Simulation summary

According to r2SCAN meta-GGA, wurtzite GaN with 16.7% Y on the cation sublattice ((0001) film, εxx = εyy = -3%, single SQS cell (Ga40Y8N48), lowest unconstrained switching pathway found, 48 f.u. switched) (remark: not checked against measurements) has a polarization reversal barrier of 92.8 meV per formula unit.
At the HSE06 hybrid DFT level, hydrogen interstitial (H_i) in amorphous In-Ga oxide with In:Ga = 2:1 (mean over 4 sites with 1 In around the site, Fermi level at the conduction band minimum, against ½H2) (remark: a learned potential made the glass; not checked against measurements) shows an E_f (q = -1, hydride only at q = -1) of 1.29 eV.